Simulation summary

formula; case; method; remark; ⁷¹Ga C_Q [MHz]
amorphous InGaZnO4; "Ga atom (bonded to 5 O and 1 H; to 6 O without the defect; 2.07 Å from the defect) at an O vacancy holding one H (charge -1; as H on metal; the missing O was bonded to 2 In, 1 Ga and 1 Zn; nearest metals Zn at 1.6 Å, Ga at 2.2 Å, In at 2.4 Å, Ga at 3.1 Å and In at 3.3 Å)"; HSE06 on r²SCAN geometries; "such values missed their lab check; a learned potential made the glass; metals trap two of the electrons, and in HSE06 such forms are almost never as stable as charge +1"; 20.2